First-principles data

| compound | space group | system | theory | remark | result |
|---|---|---|---|---|---|
| Zn5Ni24VO30 | C2/m | - | r2SCAN+U | - | calculated energy gap 0.84 eV |
| LuCoAl | Pnma, orthorhombic | - | PBEsol | - | shear modulus μ 49 GPa; elastic modulus (E) 128 GPa |
| Ni<sub>4</sub>Cu<sub>7</sub>Zn(0001) surface | P6<sub>3</sub>, hexagonal | - | r2SCAN | on the NiCuZn side of (0001), next to Ni | dissociation barrier of adsorbed H<sub>2</sub> (r2SCAN) 0.10 eV; transition-state energy E<sub>TS</sub> for dissociative adsorption of H<sub>2</sub> (r²SCAN) -0.39 eV |
| Sc<sub>7</sub>Ge<sub>3</sub>S<sub>4</sub>(001) surface | I4/mmm, tetragonal | - | r2SCAN | on (001), next to Sc | activation barrier E<sub>a</sub> for dissociative adsorption of H<sub>2</sub>(g) calculated with the r2SCAN functional 1.86 eV; dissociation barrier of adsorbed H<sub>2</sub> (r2SCAN) 1.96 eV; transition-state energy E<sub>TS</sub> for dissociative adsorption of H<sub>2</sub> (r²SCAN) 1.86 eV; E<sub>ads</sub>(dissociated H<sub>2</sub>, adjacent fragments, r2SCAN) 1.66 eV |
| Ba2YTaO6 | Fm-3m | - | r2SCAN | - | shear modulus μ 88 GPa; elastic modulus (E) 221 GPa |
| PbHg<sub>10</sub>TcTe<sub>4</sub>S<sub>8</sub> | P1, triclinic | - | r2SCAN+rVV10 | - | formation energy per atom -0.14 eV per atom |
| RbAl<sub>5</sub>CSe<sub>6</sub> | F-43m, cubic | - | r2SCAN+rVV10 | - | net spin moment 0.00 μ_B/atom |
| RbCu<sub>10</sub>MnSb<sub>4</sub>S<sub>12</sub>Cl | Fmm2, orthorhombic | - | HSE06 | - | largest site-resolved magnetic moment 4.22 μ_B; μ<sub>0M</sub> 0.09 T |
| InAl<sub>3</sub>P<sub>4</sub> | Pmc2<sub>1</sub>, orthorhombic | - | r2SCAN | - | volume 21.7 Å^3/atom |
| CuBS2 | Pna21 | - | r2SCAN | - | formation energy per atom -0.43 eV per atom |
| chalcopyrite ZnGeN<sub>2</sub> | - | Te<sub>N</sub> | a hydrogen-like model (on r2SCAN's band mass) | a hydrogen-like estimate | tellurium donor binding energy below the conduction band edge with the HSE06 hybrid functional 0.03 eV; deepest defect level from the nearest band edge (HSE06) 0.03 eV |
| MgCo<sub>4</sub>Si<sub>2</sub> | P4<sub>2</sub>/mnm, tetragonal | double counting: fixed, kelvin: 600 | r2SCAN+DMFT at 600 K with a fixed double counting | - | magnetic-ion contribution to the states at the poorer edge of the DMFT gap (0 if there is no gap or a wide band sets it) 0.00 % |